TiZr2NaF11 in C2/m was studied in r²SCAN+U shifted to the HSE06 gap, where its direct absorption at 589 nm equals 7.1 per μm. YFePt6 in P4/mmm was studied in r²SCAN + spin-orbit coupling, where its orbital moments (spins along c, Fe) equals 0.071 μB and its orbital moments (spins along a, Fe) equals 0.057 μB. Within r2SCAN, the 193Ir Mössbauer spectrum of LaIrSn2 in Cmcm is found to have a quadrupole splitting (Ir) of -0.32 mm/s, a field gradient Vzz (Ir) of -2.10 ×10²¹ V/m² and a field gradient's asymmetry (Ir) of 0.02. Within r2SCAN, CrMgSr2N4 in Pmmn is found to have a hole polaron mass of 3.4 m_e. BiInS2 in R3m was studied in r²SCAN+rVV10, where its rms displacement along one axis at 0 K (Bi) equals 0.037 Å, its rms displacement along one axis at 0 K (In) equals 0.053 Å and its rms displacement along one axis at 0 K (S) equals 0.058 Å. PdOsLu2 in P4/mmm was studied in r2SCAN, where its field gradient Vzz (Os) equals 13.5 ×10²¹ V/m² and its field gradient's asymmetry (Os) equals 0.00. Co2Mn in I4/mmm was studied in r²SCAN + spin-orbit coupling, where its magnetic anisotropy constant equals -0.72 MJ/m³ and its magnetic anisotropy energy equals -0.053 meV per magnetic atom. Within r2SCAN, AuNiZr4 in P4/mcc is found to have a field gradient Vzz (Au) of -2.44 ×10²¹ V/m², a field gradient's asymmetry (Au) of 0.00, a quadrupole coupling size (Au) of 32.3 MHz and a highest NQR line (Au) of 16.1 MHz. Within r²SCAN+rVV10, BiPtSr2N in P4/mmm is found to have a daylight through a 10 nm film of 38 %. Within r²SCAN+rVV10, Pna21 ZnGeN2(010) on P41212 SiO2(101) is found to have a work of separation of 1.41 J/m² and an interface dipole of -0.30 eV. Sn2YLa9 in P4/mmm was studied in r2SCAN, where its field gradient Vzz (Y) equals -1.88 ×10²¹ V/m² and its field gradient's asymmetry (Y) equals 0.00. ZnFe2Mn in P4/mmm was studied in r²SCAN + spin-orbit coupling, where its magnetic anisotropy constant equals -0.82 MJ/m³ and its magnetic anisotropy energy equals -0.088 meV per magnetic atom. IrRh2La6Te3 in C2/m was studied in r²SCAN+rVV10, where its field gradient Vzz (Ir) equals -11.4 ×10²¹ V/m², its field gradient's asymmetry (Ir) equals 0.08, its quadrupole coupling size (Ir) equals 225 MHz and its highest NQR line (Ir) equals 113 MHz. Within r2SCAN, PtMg2SrGe in I4mm is found to have a field gradient Vzz (Pt) of -19.4 ×10²¹ V/m² and a field gradient's asymmetry (Pt) of 0.00. Within r2SCAN, the 189Os nuclear gamma resonance (NGR) spectrum of filled skutterudite Os4LaP12 in Im-3 is found to have an isomer shift against a source of ¹⁸⁹Ir (Os) of 0.01 mm/s, a quadrupole coupling (Os) of 12.52 mm/s, a field gradient Vzz (Os) of 17.6 ×10²¹ V/m² and a field gradient's asymmetry (Os) of 0.00. Electrons in the conduction band of BiTeSe3 in P21/m was studied in HSE06 + spin-orbit coupling, where its Seebeck coefficient at 600 K (doping 1e+18 per cm³) equals 1 μV/K, its Seebeck coefficient at 600 K (doping 1e+19 per cm³) equals 1 μV/K, its Seebeck coefficient at 600 K (doping 1e+20 per cm³) equals 0 μV/K and its Seebeck coefficient at 600 K (doping 1e+21 per cm³) equals -3 μV/K.